First-principles data

- Ba2HfTiO6 (space group Fm-3m): HSE06 calculated bandgap 4.03 eV; vs lab value: BaHf0.5Ti0.5O3 (alloy, amorphous): optical gap 4.6 eV (film, spectroscopic ellipsometry)